* Ir at the Σ17 (530)[001] symmetric tilt grain boundary in bcc Mo, substituting for Mo 3.0 Å from the boundary plane, one solute atom per 0.87 nm²: r2SCAN (remark: this method missed its lab check) dopant or impurity segregation energy, bulk Mo substitutional site as zero (negative if trapped) -0.57 eV